α-cristobalite SiO2(101) with 4.9 single silanols per nm², surface O atom (bonded to Si, and to Al of the adsorbate; 0.4 Å below the adsorbate-free surface's top heavy atom) beside the adsorbed product of the step O-AlMe(OiPr)* + NH3 → O-Al(NH2)(OiPr)* + CH4 (earlier: AlMe2(OiPr) monomer binds at O-H and loses Me as CH4), coverage 0.61 per nm²
functional: r2SCAN on r2SCAN+rVV10 geometries
remark: the product may have lower forms
ground-state partial charge on O from Bader analysis: -1.62 e
final-state partial charge on O from Bader analysis, including the charge of the core hole: -0.88 e

hydroxylated α-Al2O3(0001), with 15.3 bridging OH per nm², surface O atom (bonded to H and 2 Al, and to B of the adsorbate; donating 2 H bonds to O; 0.1 Å above the adsorbate-free surface's top heavy atom) beside intact adsorbed BH3, coverage 0.73 per nm²
functional: r2SCAN on r2SCAN+rVV10 geometries
ground-state partial charge on O from Bader analysis: -1.53 e
final-state partial charge on O from Bader analysis, including the charge of the core hole: -0.96 e

(-111)-oriented monoclinic HfO₂ after surface hydroxylation (2.3 × 10¹⁴ terminal and 2.3 × 10¹⁴ bridging OH groups/cm²), O atom (in C9H24HfN3O3; bonded to O and C, and to Hf of the surface) of the adsorbed product of the step O-Hf(NEtMe)3* + O3 → O-Hf(NEtMe)2(NMeCHMe-OOOH)* (earlier: Hf(NEtMe)4 binds at O-H and loses NEtMe as HNEtMe), adsorbate coverage of 0.76 per nm²
functional: r2SCAN on r2SCAN+rVV10 geometries
remark: the product may have lower forms; less sure, as electrons probably drifted into a level that the hole pulls down
final-state partial charge on O from Bader analysis, including the charge of the core hole: -0.36 e
Bader electrons gained by the adsorbate upon core-hole creation (overestimates the charge transfer): 0.23